Calculated properties

Compound  Space group  Case  Functional  Remark  Surface energy [J/m²]
ZrTa₂Ir₂Ga₂  R3̄m, no. 166  (101̄1) face, 3.7 Å slab  HSE  doubtful: it includes the strain energy of another functional's geometry  2.3
Pd₈CuGe₂  Immm, no. 71  (001) face, 5.7 Å slab  PET-OMat-S (machine-learned potential)  -  1.3
LiCaAs  Pnma, no. 62  (001) face, 3.9 Å slab  GGA-PBEsol  -  0.8
Ta₅Rh₄Pd  P4/mmm, no. 123  (101) face, 8.4 Å slab  r²SCAN  -  2.7
PoGa2Se4  I4/m  (100) surface, 7.5 Å film  LDA  doubtful: it includes the strain energy of another functional's geometry  0.4
γ-FeSi₂  -  (110) face, 5.7 Å slab  GGA-PBEsol  -  1.8
TbTi₂Ga₄  I4/mmm, no. 139  (101) face, 8.4 Å slab  PET-OMat-S (machine-learned potential)  -  1.2
MnNi₃Ga₂  P3̄m1, no. 164  (101̄0) face, 7.0 Å slab  r²SCAN  -  1.8